Simulation summary

We ran r²SCAN on La3Y2GaO9 (P3m1) and found that its electron effective mass m* is 0.88 m₀.